We ran revTPSS on a neutral Si monovacancy (VSi) (next to 5 Si, 4 Ti and 1 W) in WTi$_3$Si$_8$ in C222 (24-atom supercell) and found that its electronic density of states near the Fermi level (within about 0.4 eV) is 0.379 states/eV per atom. When a neutral Fe-on-Pt antisite in Fe3Co4Pt in I4/mmm (32-atom cell) is calculated with r2SCAN, the electronic density of states near the Fermi level (within about 0.4 eV) is 0.503 states/eV per atom, the spin polarization ratio near the Fermi energy is -49.70 %, the total spin moment per cell is 68.27 μB and the maximum spin magnetic moment on a single atom is 3.152 μB. We ran MS0 on Ce2Pd4CuGa3 in P-4m2 (remark: doubtful: the cells may be in different spin or electronic states, so their differences needn't come from the stated change) and found that its electronic density of states near the Fermi level (within about 0.4 eV) is 0.990 states/eV per atom, its spin polarization ratio near the Fermi energy is 48.37 % and its maximum spin magnetic moment on a single atom is 0.825 μB. We ran r2SCAN+SOC on Pb substituting for In (next to 6 Au and 4 Cu) in Au3CuIn2 in P4mm (1 in 8) and found that its electronic density of states near the Fermi level (within about 0.4 eV) is 0.310 states/eV per atom. When Co$_6$NbTi$_5$ in Immm is calculated with r2SCAN, the electronic density of states near the Fermi level (within about 0.4 eV) is 0.811 states/eV per atom. We ran r2SCAN on In incorporated on the Y sublattice (InY) in BiY$_2$O$_2$ in I4/mmm (on 1 of 10 sublattice sites) and found that its electronic density of states near the Fermi level (within about 0.4 eV) is 0.128 states/eV per atom. When La substituting for Ca (12-fold site) in Ca3Pd9B2Ge in P-3 (1 in 9) is calculated with HSE03, the electronic density of states near the Fermi level (within about 0.4 eV) is 0.292 states/eV per atom. When a neutral In interstitial in Au2AgIn2 in Pmmn (30-atom cell) is calculated with vdW-DF-cx, the electronic density of states near the Fermi level (within about 0.4 eV) is 0.319 states/eV per atom. We ran r2SCAN+D3(BJ)-ATM+SOC on Ag substituting for Zn (next to 1 Ca, 1 Pd and 12 Zn) in CaPdZn11 in P-1 (1 in 22) and found that its electronic density of states near the Fermi level (within about 0.4 eV) is 0.315 states/eV per atom. We ran r2SCAN on Te incorporated on the As sublattice (TeAs) in Ni$_2$MgAsO$_6$ in R3 (on 1 of 4 sublattice sites) and found that its electronic density of states near the Fermi level (within about 0.4 eV) is 0.204 states/eV per atom, its spin polarization ratio near the Fermi energy is 98.41 %, its total spin moment per cell is 13 μB and its maximum spin magnetic moment on a single atom is 1.603 μB. When a neutral Al vacancy (next to 2 Ag and 10 Cu) in Ag2Cu7Al3 in Imm2 (36-atom cell) is calculated with HSEsol, the electronic density of states near the Fermi level (within about 0.4 eV) is 0.239 states/eV per atom. We ran vdW-DF3-opt2 on Co$_3$IrRu$_3$Ta in P$\bar{4}$m2 and found that its electronic density of states near the Fermi level (within about 0.4 eV) is 1.179 states/eV per atom. We ran r2SCAN-L on a neutral Pd monovacancy (VPd) in PdPt$_4$MnAs in P4/mmm (28-atom supercell) and found that its electronic density of states near the Fermi level (within about 0.4 eV) is 0.398 states/eV per atom, its spin polarization ratio near the Fermi energy is 25.20 %, its total spin moment per cell is 18.26 μB and its maximum spin magnetic moment on a single atom is 4.074 μB. We ran PBEsol on a neutral Ag monovacancy (VAg) in In$_2$AgNb in P4/mmm (32-atom supercell) and found that its electronic density of states near the Fermi level (within about 0.4 eV) is 0.391 states/eV per atom. We ran PBEsol on Pd$_4$Mg$_3$Sb in C2/m and found that its electronic density of states near the Fermi level (within about 0.4 eV) is 0.325 states/eV per atom. When a neutral H interstitial in FeNi6Zn in P4/mmm (32-atom cell) is calculated with r2SCAN, the electronic density of states near the Fermi level (within about 0.4 eV) is 0.600 states/eV per atom, the spin polarization ratio near the Fermi energy is -49.43 %, the total spin moment per cell is 25.21 μB and the maximum spin magnetic moment on a single atom is 3.107 μB. We ran HSEsol on Ba3LaIn4 in P4/mmm and found that its electronic density of states near the Fermi level (within about 0.4 eV) is 0.580 states/eV per atom. We ran r2SCAN+rVV10 on Ga incorporated on the Al sublattice (GaAl) (next to 2 Co and 6 Fe) in Al$_2$CoFe in Pmma (on 1 of 16 sublattice sites) (remark: doubtful: the cells may be in different spin or electronic states, so their differences needn't come from the stated change) and found that its electronic density of states near the Fermi level (within about 0.4 eV) is 0.474 states/eV per atom, its spin polarization ratio near the Fermi energy is -25.79 %, its total spin moment per cell is 6.863 μB and its maximum spin magnetic moment on a single atom is 1.898 μB. We ran r2SCAN+D3(BJ)-ATM on Au incorporated on the Ir sublattice (AuIr) (next to 3 In and 6 Y) in In$_4$Ir$_2$Y$_3$ in P$\bar{6}$ (Au doping level: 25%) and found that its electronic density of states near the Fermi level (within about 0.4 eV) is 0.470 states/eV per atom. When Cd incorporated on the In sublattice (CdIn) (site 2 of 4) in Ga$_3$In$_5$Ba$_2$ in C222 (on 1 of 15 sublattice sites) is calculated with r2SCAN, the electronic density of states near the Fermi level (within about 0.4 eV) is 0.277 states/eV per atom. We ran WC on Pd and found that its electronic density of states near the Fermi level (within about 0.4 eV) is 1.802 states/eV per atom. We ran r2SCAN-L on S incorporated on the O sublattice (SO) in SnYBa$_2$O$_6$ in Fm$\bar{3}$m (on 1 of 18 sublattice sites) and found that its electronic density of states near the Fermi level (within about 0.4 eV) is 0.513 states/eV per atom. We ran HSE06 on La$_8$AsTe$_4$S$_3$ in R$\bar{3}$m and found that its electronic density of states near the Fermi level (within about 0.4 eV) is 0.348 states/eV per atom. We ran r2SCAN on VNb$_2$O$_6$ in P4$_2$/mnm (remark: not the ground state) and found that its electronic density of states near the Fermi level (within about 0.4 eV) is 0.275 states/eV per atom, its spin polarization ratio near the Fermi energy is 71.84 % and its maximum spin magnetic moment on a single atom is 2.027 μB.